Computed values

C4 V1 W1 Zr2, (11-20) film, ~8 Å thick / r2SCAN meta-GGA / electronic DOS in a window of about ±0.2 eV centered on the Fermi energy 0.351 states/eV per atom
Co2 Ni1 Pd2 (R3m, No. 160), (11$\bar{2}$0)-oriented surface, film thickness 3.9 Å / DFT (PBEsol) / electronic DOS in a window of about ±0.2 eV centered on the Fermi energy 1.291 states/eV per atom / spin polarisation in the vicinity of the Fermi level -69.60 % / highest spin moment of any atom 2.035 μB
As4 Sc5 Se1 (Immm, No. 71), (010)-oriented surface, film thickness 10.8 Å / r2SCAN+SOC / electronic DOS in a window of about ±0.2 eV centered on the Fermi energy 0.235 states/eV per atom
Ag1 Au1 Sc1, (110) film, around 7 angstroms thick, outermost silver swapped out for cadmium / DFT (PBEsol) / electronic DOS in a window of about ±0.2 eV centered on the Fermi energy 0.569 states/eV per atom
IrAl3 (P63/mmc), (0001) surface, 11.6 Å film / DFT-LDA / electronic DOS in a window of about ±0.2 eV centered on the Fermi energy 0.508 states/eV per atom
Ca3Mg2Ga (Cmmm), (100) surface, 8.0 Å film / r2SCAN meta-GGA / electronic DOS in a window of about ±0.2 eV centered on the Fermi energy 0.803 states/eV per atom
Al1 Os1, (110) film, around 11 angstroms thick, outermost osmium swapped out for ruthenium / DFT (PBEsol) / electronic DOS in a window of about ±0.2 eV centered on the Fermi energy 0.887 states/eV per atom
Pd5Sn (C2/m), (110) surface, 10.8 Å film / HSE12 / electronic DOS in a window of about ±0.2 eV centered on the Fermi energy 0.289 states/eV per atom
BaPtIn3 (P4/nmm), (100) surface, 9.6 Å film / HSE06 hybrid DFT / electronic DOS in a window of about ±0.2 eV centered on the Fermi energy 0.486 states/eV per atom
Al3 Ir1 Ni2 Y3 (P$\bar{6}$2m, No. 189), (10$\bar{1}$0)-oriented surface, film thickness 12.1 Å / r2SCAN meta-GGA / electronic DOS in a window of about ±0.2 eV centered on the Fermi energy 0.795 states/eV per atom
Ag2Al (P4/nmm), (101) surface, 11.1 Å film / v2-sregTM / electronic DOS in a window of about ±0.2 eV centered on the Fermi energy 0.356 states/eV per atom
Ag5 Al1 (P$\bar{6}$2m, No. 189), (10$\bar{1}$0)-oriented surface, film thickness 12.8 Å / DFT (PBEsol) (remark: doubtful) / electronic DOS in a window of about ±0.2 eV centered on the Fermi energy 0.367 states/eV per atom